The (1 0 0) surface of FPRuSr (P4/nmm, No. 129) (film thickness 10.0 Å) was studied in PET-MAD-S 1.6 (machine-learned potential), where its surface energy γ equals 1.33 J m⁻².

The (10-10) surface of La2Sr (P-3m1, No. 164) (film thickness 16.4 Å) was studied in r2SCAN meta-GGA, where its surface energy γ equals 0.60 J m⁻².

The (10-10) surface of IrScY (P-62m, No. 189) (film thickness 12.2 Å) was studied in r2SCAN+SOC, where its surface energy γ equals 1.21 J m⁻².

Within BLYP+U, the (0 0 1) surface of AlO5Ti2 (Cmcm, No. 63) (film thickness 4.8 Å) (remark: doubtful: it includes the strain energy of another functional's geometry) is found to have a surface energy γ of 1.25 J m⁻².

Within PET-OMAD-S (machine-learned potential), the (001) surface of Zr2InN (Cmcm) (9.2 Å film) is found to have a surface energy γ of 1.33 J m⁻².

Within PET-OMat-S (machine-learned potential), the (11-20) surface of Hf4InMgN2 (P-6m2, No. 187) (film thickness 6.4 Å) is found to have a surface energy γ of 1.66 J m⁻².

Within HSE06 hybrid DFT, the (0 0 1) surface of PtSbSe (P2_13, No. 198) (film thickness 12.7 Å) (remark: doubtful: it includes the strain energy of another functional's geometry) is found to have a surface energy γ of 0.29 J m⁻².

The (1 0 0) surface of AlCoTi (I4mm, No. 107) (film thickness 5.6 Å) was studied in PBEsol+SOC (remark: doubtful: it includes the strain energy of another functional's geometry), where its surface energy γ equals 2.49 J m⁻².

The (100) surface of MgZnO2 (P4/nmm) (7.5 Å film) was studied in DFT (PBEsol), where its surface energy γ equals 1.95 J m⁻².

The (1 0 0) surface of Au2RhSc (I-4m2, No. 119) (film thickness 8.1 Å) was studied in HSE06 hybrid DFT (remark: doubtful: it includes the strain energy of another functional's geometry), where its surface energy γ equals 1.54 J m⁻².

Within r2SCAN meta-GGA, the (1 1 0) surface of CaZn5Zr4 (P4/mmm, No. 123) (film thickness 9.5 Å) is found to have a surface energy γ of 1.47 J m⁻².

The (0 1 0) surface of CGeSi (Cm, No. 8) (film thickness 9.9 Å) was studied in DFT (PBEsol), where its surface energy γ equals 1.15 J m⁻².

The (11-20) surface of As2NiY2 (P6_3/mmc, No. 194) (film thickness 8.1 Å) was studied in DFT (PBEsol), where its surface energy γ equals 1.50 J m⁻².

Within SevenNet-l3i5 (machine-learned potential), the (0 1 0) surface of Co3CsO6 (C2/m, No. 12) (film thickness 8.4 Å) is found to have a surface energy γ of 0.79 J m⁻².

The (11-20) surface of NiAs-type SeTi (film thickness 8.4 Å) was studied in r2SCAN meta-GGA, where its surface energy γ equals 1.00 J m⁻².

The (0 0 1) surface of CoPTe (P2_1/c, No. 14) (film thickness 11.5 Å) was studied in MACE-MPA-0 (machine-learned potential), where its surface energy γ equals 0.65 J m⁻².

Within r2SCAN meta-GGA, the (1 0 0) surface of In2PSb (Ima2, No. 46) (film thickness 10.9 Å) is found to have a surface energy γ of 0.49 J m⁻².

Within r2SCAN meta-GGA, the (11-20) surface of Al2CuPtTi2 (P-6m2, No. 187) (film thickness 4.3 Å) is found to have a surface energy γ of 1.87 J m⁻².

Within r2SCAN+D4, the (1 1 0) surface of AgIn2SbTe2 (Cmc2_1, No. 36) (film thickness 13.7 Å) (remark: doubtful: it includes the strain energy of another functional's geometry) is found to have a surface energy γ of 0.31 J m⁻².

Within DFT-LDA, the (0 1 0) surface of NbP2Ta (Pc, No. 7) (film thickness 4.7 Å) (remark: doubtful: it includes the strain energy of another functional's geometry) is found to have a surface energy γ of 2.54 J m⁻².

The (0 1 0) surface of AlCu (P2_1/m, No. 11) (film thickness 8.0 Å) was studied in vdW-DF-C09, where its surface energy γ equals 1.78 J m⁻².

The (0001) surface of Au3BaBi3 (P6_3/m, No. 176) (film thickness 4.8 Å) was studied in HSE06 hybrid DFT (remark: doubtful: it includes the strain energy of another functional's geometry), where its surface energy γ equals 0.49 J m⁻².

Within r2SCAN meta-GGA, the (11-20) surface of BaMg2Au (R3m) (7.2 Å film) is found to have a surface energy γ of 0.60 J m⁻².

Within r2SCAN+SOC, the (10-10) surface of WB4 (P63/mmc) (10.2 Å film) (remark: doubtful: it includes the strain energy of another functional's geometry) is found to have a surface energy γ of 2.94 J m⁻².

Within SevenNet-0 (machine-learned potential), the (010) surface of RuIrCo3 (Imm2) (5.3 Å film) is found to have a surface energy γ of 2.59 J m⁻².

Within DFT-LDA, the (001) surface of KInGe2O6 (C2/c) (5.4 Å film) (remark: doubtful: it includes the strain energy of another functional's geometry) is found to have a surface energy γ of 1.16 J m⁻².

The (11-20) surface of AgBr3 (R-3m, No. 166) (film thickness 6.3 Å) was studied in r2SCAN meta-GGA, where its surface energy γ equals 0.13 J m⁻².

The (10-11) surface of Ca2SF2 (P-3m1) (9.0 Å film) was studied in DFT-LDA (remark: doubtful: it includes the strain energy of another functional's geometry), where its surface energy γ equals 1.28 J m⁻².

The (11-20) surface of Cd4NaP3 (R-3m, No. 166) (film thickness 8.6 Å) was studied in TM (remark: doubtful: it includes the strain energy of another functional's geometry), where its surface energy γ equals 0.64 J m⁻².

The (1 0 1) surface of Li6S2Se (I4/mmm, No. 139) (film thickness 7.9 Å) was studied in r2SCAN meta-GGA (remark: doubtful: it includes the strain energy of another functional's geometry), where its surface energy γ equals 0.51 J m⁻².

Within DFT (PBEsol), the (1 0 0) surface of Ca2MgSr2 (I4/mmm, No. 139) (film thickness 8.3 Å) is found to have a surface energy γ of 0.55 J m⁻².

Within HSE06 hybrid DFT, the (11-20) surface of Mg2RhSi (P6_3/mmc, No. 194) (film thickness 10.4 Å) (remark: doubtful: it includes the strain energy of another functional's geometry) is found to have a surface energy γ of 1.42 J m⁻².